DFT-r2SCAN predicts that rock-salt HfN (No. 225) has an absorption cross section per particle volume (C_abs/V) for a small sphere immersed in water, 400 to 700 nm of 65 μm²/μm³ and an absorption cross section per particle volume (C_abs/V) for a small sphere immersed in water, 700 to 1350 nm of 0.46 μm²/μm³.
DFT-HSE06 gives tetragonal Bi2Ba5OTe (No. 123) a computed minimum direct band gap of 0.96 eV, a computed energy gap including spin-orbit interaction of 0.38 eV and a computed smallest direct gap including spin–orbit coupling (SOC) of 0.38 eV.
DFT-r2SCAN predicts that monoclinic W2Nb4Ge3C3 (No. 15) has a number of electrons in occupied 4p states per Ge atom of 2.8, a DOS-weighted average of E − EF over occupied Ge 4p states of -3.62 eV, a number of electrons in occupied 2p states per C atom of 3.2 and a DOS-weighted average of E − EF over occupied C 2p states of -5.26 eV.
DFT-r2SCAN gives rhombohedral Fe2Y5B6 (No. 166) a density of states at the Fermi level of 0.38 per eV per atom.